When tetragonal LiSrAl<sub>3</sub> intermetallic in #119 is calculated with DFT (LDA), the modulus of rigidity (G) is 34 GPa and the elastic modulus is 84 GPa. When hexagonal lithium aluminum niobium oxide Li<sub>4</sub>Al<sub>3</sub>NbO<sub>8</sub> in #194 is calculated with DFT-r2SCAN, the formation enthalpy is -2.9 eV atom⁻¹. We ran DFT-r2SCAN on HfTaCN in R-3m and found that its hyperbolic window width ΔE is 0.00 eV, its chroma √(a*² + b*²) is 37, its L* is 89, its a* is -5, its CIELAB yellow-blue coordinate b* is 37 and its lowest principal plasma energy is 6.16 eV. When orthorhombic ScRuNOF<sub>6</sub> in #44 is calculated with optB86b-vdW, the net magnetization is 0.0 μB/atom. We ran DFT-r2SCAN on TiTaRe2 in P4/mmm and found that its net magnetization is 0.0 μB/atom. We ran r2SCAN+rVV10 on HgGa2S2 in R-3m and found that its formation enthalpy is -0.6 eV atom⁻¹. In the lab, HfO2 (phase not stated) shows an electronic permittivity of 4 (from refractive index squared). We ran DFT-PBEsol on tetragonal hafnium oxide HfO<sub>2</sub> in #137 and found that its electronic dielectric constant is 5.18, its lowest optical phonon frequency at Γ is 77 cm⁻¹, its wavenumber of the highest vibrational mode at the Brillouin zone center with TO–LO splitting is 702 cm⁻¹ and its average frequency of the IR-active modes is 81 cm⁻¹. When cubic FeCoNiGa intermetallic in #216 is calculated with DFT-r2SCAN, the net magnetization is 1.4 μB/atom.